First-principles data

We ran PET-OMAD-S (machine-learned potential) on NbMoW2Se8 (Pmm2, orthorhombic) (remark: doubtful: it includes the strain energy of another functional's geometry) and found that its energy of mixing from NbMo3Se8 and NbW3Se8 in the Pmm2 structure is -0.834 meV/atom.